At the r2SCAN level, a Ga atom (bonded to 4 O; 3.60 Å from the defect) at interstitial H (charge +1; as a hydroxyl; nearest metals Ga at 2.4 Å, Zn at 2.7 Å, Zn at 2.9 Å, Zn at 2.9 Å and Ga at 3.1 Å) in low-density amorphous InGaZnO₄ (5.24 g/cm³) (remark: not checked against measurements; a learned potential made the glass; without the cell's charged background, about 0.2 eV higher per unit of positive charge; with the core hole its sign may differ) shows an initial-state Ga 1s binding-energy shift (relative to its element's mean in the defect-free film) of -0.22 eV and an initial-state Ga 1s binding-energy shift (relative to the same atom without the defect) of 0.03 eV.